First-principles data

Task: estimate the DFT-r2SCAN result for Si$_5$Ge$_4$Sn [R3m] (P = 2 GPa).
Answer: N(E) within ~0.2 eV of E$_F$ 0.075 states/eV per atom

Q: What does DFT-r2SCAN give for rock-salt CuO?
A: The N(E) within ~0.2 eV of E$_F$ is 0.720 states/eV per atom, the mean Fermi velocity ⟨v$_F$⟩ is 4.694 10⁵ m/s and the ΔE relative to P42/mmc is 131.1 meV per atom.

Task: estimate the DFT-PBE result for TiFeCoPt [P4mm] (+3% uniaxial strain along [110], other dimensions held).
Answer: N(E) within ~0.2 eV of E$_F$ 0.928 states/eV per atom, mean Fermi velocity ⟨v$_F$⟩ 2.127 10⁵ m/s, spin polarization around the Fermi energy -69.66 %, highest spin moment of any atom 2.308 μ_B and tension-positive uniaxial stress 7.845 GPa

Q: What does DFT-r2SCAN give for LaRu$_2$As$_2$ [I4/mmm]?
A: The N(E) within ~0.2 eV of E$_F$ is 0.481 states/eV per atom.

Q: What does revPBE give for Pt$_3$NiSi$_4$ [Pm] (+1% isotropic strain within the (001) plane)?
A: The N(E) within ~0.2 eV of E$_F$ is 0.252 states/eV per atom.

Task: estimate the DFT (LDA) result for BaFeO$_3$ [Pm-3m] (shear strain of +2.25% between the [001] and [110] directions).
Answer: N(E) within ~0.2 eV of E$_F$ 0.243 states/eV per atom, spin polarization around the Fermi energy -28.63 %, highest spin moment of any atom 2.694 μ_B, ΔE vs. the undeformed cell 2.355 meV per atom and shear stress 2.917 GPa

Q: What does LDA (VWN) give for AgZn$_3$ [P-6m2] (+3.6% biaxial (0001) strain at constant perpendicular cell length) (remark: doubtful)?
A: The N(E) within ~0.2 eV of E$_F$ is 0.246 states/eV per atom and the mean Fermi velocity ⟨v$_F$⟩ is 11.25 10⁵ m/s.

Task: estimate the r²SCAN+D3(BJ) result for MgPb [P4/mmm] (+1.2% isotropic strain within the (001) plane) (remark: doubtful: it relaxed to a cell whose proportions differ from the given one's by over 8%).
Answer: N(E) within ~0.2 eV of E$_F$ 0.403 states/eV per atom, mean Fermi velocity ⟨v$_F$⟩ 13.14 10⁵ m/s, ΔE vs. the undeformed cell 2.284 meV per atom and average in-plane stress (tensile positive) 0.656 GPa

Task: estimate the SCAN result for Pb$_2$TiNbO$_6$ [P4/mmm].
Answer: N(E) within ~0.2 eV of E$_F$ 0.250 states/eV per atom

Q: What does DFT-PBE give for TiGa$_3$O$_6$ [R3] (with the lattice vectors of TiIn$_3$O$_6$)?
A: The N(E) within ~0.2 eV of E$_F$ is 0.203 states/eV per atom.

Q: What does DFT (LDA) give for Pt$_3$Hg [Pm-3m]?
A: The N(E) within ~0.2 eV of E$_F$ is 0.936 states/eV per atom and the mean Fermi velocity ⟨v$_F$⟩ is 4.036 10⁵ m/s.

Task: estimate the DFT-r2SCAN result for NiAl5 [P4/mmm].
Answer: N(E) within ~0.2 eV of E$_F$ 0.360 states/eV per atom

Task: estimate the r²SCAN+D3(BJ) result for ZrSnTe$_4$ [P-3m1] (+0.5% isotropic strain within the (0001) plane).
Answer: N(E) within ~0.2 eV of E$_F$ 0.243 states/eV per atom, ΔE vs. the undeformed cell 0.374 meV per atom and average in-plane stress (tensile positive) 0.404 GPa

Q: What does PBE+D3(BJ) give for GePbCSn [P-4m2] (-2.4% isotropic strain within the (001) plane) (remark: doubtful)?
A: The N(E) within ~0.2 eV of E$_F$ is 0.231 states/eV per atom and the ΔE vs. the undeformed cell is 6.554 meV per atom.

Task: estimate the DFT-PBEsol result for TiWO4 [Cmmm] (on the lattice of TiVO4).
Answer: N(E) within ~0.2 eV of E$_F$ 0.608 states/eV per atom

Task: estimate the revPBE result for Hg$_2$SSe [R-3m].
Answer: N(E) within ~0.2 eV of E$_F$ 0.469 states/eV per atom and mean Fermi velocity ⟨v$_F$⟩ 4.858 10⁵ m/s